Calculated properties

At the HSE06 level, BaSrFeSbO₆ (F-43m) (remark: doubtful: it includes the strain energy of another functional's geometry) shows a formation energy of -2.3 eV/atom. According to r2SCAN+D3(BJ), C₂CdN₂Se₂ (P2₁/c) has a density of 3.810 g/cm³, a mean distance to the nearest neighbour of 1.516 Å, a lattice constant a of 5.751 Å, a lattice constant b of 3.920 Å, a lattice constant c of 12.47 Å and a β of the conventional cell of 91.32 °.